Formula; Space group; System; Method; Remark; Highest Γ-point phonon frequency [cm-1]
LaAt3; Cmcm; -; HSE06+D3(BJ); without LO-TO splitting; 137
Co₃Si; P6₃/mmc; +3% biaxial strain in the (10-10) plane; PET-MAD-S 1.6 (machine-learned potential); without LO-TO splitting; 358
YScPdPt; Amm2; -; PET-OMat-S (machine-learned potential); without LO-TO splitting; 193
Pb₂Tl₂S₃; C2/m; -2% biaxial strain in the (001) plane; r2SCAN+rVV10; without LO-TO splitting; 256
TaTlF₆; R-3m; -; LDA; without LO-TO splitting; 699
ThHfCl₈; I-4m2; -; CAM-B3LYP+SOC; without LO-TO splitting; 348
Zn₃CdTe₄; P-43m; on the lattice of PbZn3Te4; r²SCAN; without LO-TO splitting; 153
Mo3Sb; Pm-3n; -; WC; without LO-TO splitting; 249
Al₄AsSe₃; I4/mmm; -; PBEsol; without LO-TO splitting; 228
La2MnCoSi6; Amm2; -; PBEsol; without LO-TO splitting; 401
CdZnGe₂Bi₄; I-4; -3% biaxial strain in the (001) plane; r²SCAN; without LO-TO splitting; 192
Mg₅SSe₄; I4/mmm; -; r²SCAN; without LO-TO splitting; 326